OH-terminated amorphous TiO₂ (4.1 OH nm⁻²), reaction O-H* + HfCp2Me2 → O-Hf(C5H5)Me2* + CpH (HfCp2Me2 = bis(cyclopentadienyl)dimethylhafnium), A = 1.46 nm², P = 10 Pa / transition-state theory on HSE06-D3(BJ)//r²SCAN+rVV10 (remark: r2SCAN+rVV10 missed its lab check on sticking probabilities; one patch of a glass that a learned potential made; with estimated vibrations) / log k (base 10, k in s⁻¹) for the surface reaction from the adsorbed state at 250 °C: 0.7
the aqueous cleavage of the Ge-Si bond of GeH2(SiH3)-SiH3 (a cluster model of SiGe) by HF with HCl, 3 further explicit waters, etchant at 1 mol/L, its parts already together, an alternative to the lowest path found, dissociative path / ωB97M-V/C-PCM//B3LYP-D4 (remark: this method missed its lab check; rough, as a constrained structure stands in for a saddle; ωB97M-V's barriers for Ge and SiGe are far above those from measured etch rates) / free energy of activation ΔG_act (25 °C, max. rise from reactants or any prior minimum): 179.0 kJ mol⁻¹
Si₂₈B₆P₄O₇₅ model of BPSG with three B and two P for every 14 Si, one He atom, lowest-energy interstitial site of one cell, centre 2.98 Å from the nearest pristine host atom, shortest contact with the host He···O 2.98 Å, static configuration / r²SCAN+rVV10 (remark: the glass is a bond-switching model) / q_Bader(He): -0.01 e / Δr_max of the host atoms: 0.04 angstrom / deformation energy of the glass: 0.00 eV
3C-SiC (space group F-43m), As on C's site, charge +1, no free-carrier scattering / HSE06 (partly with r²SCAN force constants) + T-matrix and Boltzmann transport (remark: the same calculation in r2SCAN missed its lab check on dopants that give free carriers; the defect's scattering is probably a little low; may not be converged in the phonon mesh) / n_defect for a 10% reduction in κ_L at 300 K: 2.4e+18 per cm³ / n_defect for a 50% reduction in κ_L at 300 K: 6e+19 per cm³
SiH₂OCH(CH₃)₂* → CH₃CH(CH₃)O* + SiH₂* on Si-terminated C54-TiSi₂(111) / r²SCAN+rVV10//rev-vdW-DF2 (remark: the same calculation in rev-vdW-DF2 missed its lab check) / activation energy from the adsorbed reactant: 0.38 eV
N₂O on a Si(100)-(2×1) slab whose dimer atoms each carry one F, coverage 0.85 per nm², reacted: split into N2 (unbound) and O (on Si), 1 N-O bond opened / HSE06-D3//r²SCAN+rVV10 (remark: not checked against measurements; other products may be lower) / reaction energy for chemisorption from the gas, with reaction at the surface (negative = exothermic): -5.23 eV
amorphous InGaZnO4 of low density (5.53 g/cm³), Ga atom (neighbours O at 1.81, 1.84, 1.86 and 1.89 Å; nearest metal Zn at 3.12 Å), defect-free, quenched sample 8 / HSE06 ΔSCF on r²SCAN geometries (remark: not checked against measurements; a learned potential made the glass) / E_B(Ga 2p) − ⟨E_B(Ga 2p, defect-free film)⟩: 0.29 eV
elementary step CH₂C(O)CHCC* + * → CCCHCO* + CH₂* on Si-terminated CoSi₂(111) / optB88-vdW//rev-vdW-DF2 (remark: the same calculation in rev-vdW-DF2 missed its lab check) / activation energy from the adsorbed reactant: 1.38 eV
COH* → OH* + C* on O-precovered Ru(0001) (9.8 O/nm²), surface cell area 1.02 nm² / harmonic transition-state theory on r²SCAN+rVV10//rev-vdW-DF2 (remark: the same calculation in rev-vdW-DF2 missed its lab check on clean surfaces' barriers; the barrier may be too high, as the path starts above the reactants' lowest state) / log10(k_f/s⁻¹) at 200 °C: -9.7 / log10(k_f/s⁻¹) at 300 °C: -5.7 / log10(k_f/s⁻¹) at 400 °C: -2.9 / log10(k_rev/s⁻¹) at 300 °C, per site at unit coverages: 2.3
a rearranged form of bare β-Ga2O3(010), after replacing 2.9 O per nm² by 2 Br each, 1.37 nm² cell / rev-vdW-DF2//r²SCAN+rVV10 (remark: a rebuilt layer, which a real surface needn't reach) / vacuum level shift relative to the unmodified surface, referenced to the electrostatic potential deep in the slab: -0.32 eV
zinc-blende boron nitride, Hᵢ–V_N center, most stable geometry for each charge state / r²SCAN (remark: not checked against measurements) / charge-state transition level (0/1+) referenced to the VBM: 2.92 eV / shift per unit pressure of the (+1/0) defect level measured from the valence band edge, E_T − E_V: -4 meV/GPa / d[E_C − ε(+1/0)]/dP: 8 meV/GPa
bare Mo(110), C atom (bonded to 3 H and C) of intact adsorbed EtCOOH, coverage 0.89 per nm² / RPBE ΔSCF on r²SCAN+rVV10 geometries (remark: its lab check passed, but had no case like this) / E_B(C 1s) (E_F = 0, calibrated to one experimental line): 284.77 eV
Si₄₀C₄₄H₆₀ model of a-SiC:H at 42 at% H, one H2 molecule, static structure, most stable location in one simulation box, center-to-nearest-atom distance in undisturbed glass: 2.37 Å, shortest H···H contact: 2.32 Å / r²SCAN+rVV10 (remark: the glass is a bond-switching model) / highest harmonic frequency of the guest (host atoms fixed): 4350 cm⁻¹ / harmonic vibrational frequency of the guest's 2nd highest mode with the glass atoms frozen: 300 cm⁻¹ / 3rd highest harmonic normal-mode frequency of the gas species with the glass network fixed: 230 cm⁻¹ / 4th highest harmonic vibrational wavenumber of the guest in the rigid glass: 160 cm⁻¹ / 5th highest harmonic vibrational wavenumber of the guest in the rigid glass: 120 cm⁻¹
V_O containing one H in amorphous In_1Ga_4Zn_1O_x, mean value over the sites / HSE06 (relaxed in HSE06) + transition-state theory with r²SCAN prefactors (remark: a learned potential made the glass; not checked against measurements) / lg(k/s⁻¹) at 100 °C of the lowest-barrier reaction turning metal-bound H into hydroxyl, q = +1: -3.7 / lg(k/s⁻¹) at 250 °C of the lowest-barrier reaction turning metal-bound H into hydroxyl, q = +1: 1.1 / lg(k/s⁻¹) at 400 °C of the lowest-barrier reaction turning metal-bound H into hydroxyl, q = +1: 3.8
amorphous Si₃N₄, surface groups: 4.3 NH₂/nm² + 4.3 NH/nm², reaction Ru(PhEt)(Et-chd) → Ru(PhEt)* + Et-chd (Ru(PhEt)(Et-chd) = (1-ethyl-1,4-cyclohexadiene)(ethylbenzene)ruthenium) at a full inhibitor layer of acetic acid (bound by AcOH + NH2* → C2H3O2* + NH3; 4.3 per nm²), 1.16 nm² supercell / ωB97M-V//r²SCAN+rVV10 (remark: not checked against measurements; from a constrained structure, not a true saddle; its edge-sharing tetrahedra may be unusually reactive; one patch of a glass that a learned potential made; the products lie above the transition state; the slab has a lower form) / E_TS relative to the separated reactants: 1.56 eV
free-standing (011) slab of polar orthorhombic (Pca21) Hf₀.₅Zr₀.₅O₂ with 8 cation layers, c-axis polarization, alternating hafnium and zirconium planes, HCl uptake of 1 per 37 Å² per side / r²SCAN+rVV10 (remark: not checked against measurements; it may have no barrier to the lower form; only metastable) / relative change in interlayer spacing from the bulk value for cation layers 7 and 8 (layer 1 at the positive face of the polarisation): -11.4 %
wurtzite AlN (space group P63mc), interstitial Li, charge +1, no free-carrier scattering, 1e20 defects/cm³ / r²SCAN + T-matrix and Boltzmann transport (remark: this method missed its lab check on dopants that give free carriers; the defect's scattering is probably a little low) / κ_lat perpendicular to c at 300 K: 249 W/(m K) / c-axis lattice thermal conductivity κ_L at 300 K: 230 W/(m K)
TaSi2 (space group P6422), (0001) surface / RPBE//rev-vdW-DF2 (remark: not checked against measurements) / work function Φ: 4.1 eV; vs experiment: TaSi2 (P6222): work function 4.71 eV (298 K)
non-crystalline SiOₓ of composition x = 1.75 (Si₄₀O₇₀ cell), reaction Si-O + H2O → Si-OH + H-O of one molecule with one Si-O bond, single typical site: bond length 1.62 Å, Si under attack with 4 O neighbors, departing O with 2 Si neighbors and a bond angle of 127° / transition-state theory on r²SCAN+rVV10 (remark: not checked against measurements; the glass is a bond-switching model; no tunnelling or back reaction) / lg A at 25 °C (prefactor A in s⁻¹, incl. ZPVE contribution): 12.4 / lg k at 400 °C (rate constant k in s⁻¹, reactant molecule already beside the bond): -1.1 / decadic logarithm of the rate in s⁻¹, normalised per bond, with the dissolved molecules in equilibrium with 1 bar of gas at 400 °C: -4.5 / lg A at 400 °C (prefactor A in s⁻¹, incl. ZPVE contribution): 11.5 / lg k at 900 °C (rate constant k in s⁻¹, reactant molecule already beside the bond): 3.9 / decadic logarithm of the rate in s⁻¹, normalised per bond, with the dissolved molecules in equilibrium with 1 bar of gas at 900 °C: -0.4
reduction half-reaction [Ir(OH)₃(H₂O)₃]⁺ + e⁻ → [Ir(OH)₃(H₂O)₃] in water / ωB97M-V/SMD//B3LYP-D4 with 12 explicit outer waters (remark: the method's mean absolute error on like measurements is 0.19 V) / E° vs SHE: 0.82 V
bare m-HfO₂(1̄11) surface, intact adsorbed HfCp(NMe2)3, adsorption density 0.76 nm⁻² / r²SCAN on r²SCAN+rVV10 geometries / ΔE_vac relative to the adsorbate-free surface: -0.65 eV
Fe on S's site in free-standing monolayer 2H-MoS2 / HSE06 (remark: a hybrid suits the metal reservoir poorly; not checked against measurements) / energy of formation of the charge-neutral defect, using elemental bcc Fe and α-phase S as references: 3.37 eV
thermal ALD of RuAl on Al-terminated RuAl(100) from Ru(acac)3, then AlH3(N(CH3)3), doses: 10 Pa for 2 s then 100 Pa for 10 s, with 5 s purges, acac: acetylacetonate / a mean-field microkinetic model on optB88-vdW//rev-vdW-DF2 (worse than guessing on published processes) (remark: this model missed its lab check; the model has no sink for the precursor's carbon, so any that stays limits growth; some by-products' volatility is assumed; saturation is unsure, as dense layers rebuild the surface; the cycles deposit an excess of the co-reactant's metal, off the film's composition, with solid Al2O3 favoured; the amount may depend on the film's assumed reach; the co-reactant alone keeps depositing its own metal) / net growth per cycle of aluminum at a deposition temperature of 300 °C: 1300 atoms/nm² / net growth per cycle of ruthenium at a deposition temperature of 300 °C: 4.8 atoms/nm²
interstitial O in a stack of amorphous Ta2O5 between TiN(001) electrodes, 2.2 Å inside the electrode from interface 1, 8.6×10¹³ per cm² / r²SCAN (remark: one site in one model; the defect moves or rebonds away from this site) / distance from the O atom to its nearest bonded neighbour, Ti: 2.15 angstrom / q_B(O), the net Bader charge: -1.43 e
near-interface oxygen vacancy in a-Al₂O₃/a-SiO₂, 5.2 Å into the amorphous Al2O3 from interface 1, total charge +1, reaction: H in the O vacancy → the vacancy + H on a nearby anion / HSE06 + transition-state theory with a kT/h prefactor (remark: one path at one site in one model; not checked against measurements) / common logarithm of the forward rate coefficient in s⁻¹, with zero-point correction, at 125 °C: -28.2 / common logarithm of the forward rate coefficient in s⁻¹, with zero-point correction, at 400 °C: -11.2
1T-ZrS₂ monolayer, free-standing, with one top-side S point vacancy and one Ta atom / rev-vdW-DF2 on r²SCAN+rVV10 geometries (remark: not checked against measurements; may not be converged; a trap on the path costs more to leave) / E_b(top→bottom) through the sheet, referenced to the landing site: 1.13 eV / permeation barrier through the sheet from the lower side, relative to the adsorption site where the atom lands: 1.99 eV
gas-phase reaction InCl2Br → InCl2 + Br / r²SCAN-D4//PBE0-D3(BJ) (remark: not checked against measurements) / bond dissociation enthalpy at 298 K: 305.4 kJ mol⁻¹
fluorine-doped silicate glass (SiOF) with 7 at% F (Si₃₆F₈O₆₈ supercell), one Kr atom, TS geometry at one supercell's bottleneck, ringed by 11 Si and 11 O atoms and centred 2.11 Å from the nearest atom of the empty host, with a closest Kr–O contact of 2.88 Å / r²SCAN+rVV10 (remark: the glass is a bond-switching model) / highest harmonic frequency of the guest (host atoms fixed): 150 cm⁻¹ / harmonic vibrational frequency of the guest's 2nd highest mode with the glass atoms frozen: 80 cm⁻¹
reaction AlCpI2* → AlCpI* + I* on Al/Ir-terminated IrAl(110) / rev-vdW-DF2 (remark: this method puts whole depositions too far uphill) / energy change of the surface reaction, each species adsorbed on its own: -0.44 eV
gaseous Se(OH), name: hydroxoselenium / binary-encounter-Bethe (BEB) theory on Hartree-Fock orbitals with an ωB97M-V threshold (remark: not checked against measurements) / σ_ion (total, electron impact, 10 eV): 0.0946 Å² / σ_ion (total, electron impact, 12 eV): 0.550 Å² / σ_ion (total, electron impact, 15 eV): 1.26 Å² / σ_ion (total, electron impact, 20 eV): 2.47 Å² / σ_ion (total, electron impact, 30 eV): 4.15 Å² / σ_ion (total, electron impact, 50 eV): 5.44 Å²
amorphous 1:3:6 indium-gallium-zinc oxide, O atom (neighbours Zn at 1.93 Å (which has 4 O), In at 2.14 Å (6 O), In at 2.15 Å (5 O); 5.01 Å from the defect) at an O vacancy holding two H (charge +1; as two H on metals; the missing O was bonded to 4 Zn; nearest metals Zn at 1.8 Å, Zn at 2.1 Å, Zn at 2.5 Å, Zn at 2.8 Å and Ga at 3.4 Å) / HSE06 on r²SCAN geometries (remark: a learned potential made the glass; the structure isn't a minimum in HSE06; this form is never the stable one in HSE06) / ¹⁷O Fermi contact term: -12.9 MHz / principal value of A(¹⁷O) with the smallest magnitude: 17.2 MHz / principal ¹⁷O hyperfine coupling constant of intermediate magnitude: 17.7 MHz / ¹⁷O hyperfine coupling A_zz (largest-magnitude principal value): -73.6 MHz
IrO₂/o-Hf₀.₅Zr₀.₅O₂/IrO₂ stack in short circuit ((001)-oriented Pca2_1 film, O-terminated (100) electrodes), 4 cation planes thick, ordered alloy, rutile IrO2 strained to fit the film, abrupt single-domain model, polarization counted from cubic fluorite, polarity named as it started / r²SCAN+rVV10 (remark: not checked against measurements; rough, as the film has no bulk-like middle; the film distorted out of its phase) / zero-field surface-normal polarization of the local structure at mid-thickness (cubic fluorite taken as P = 0): 3.7 μC/cm² / out-of-plane lattice strain in the center of the film relative to bulk under the same in-plane strain: 1.3 %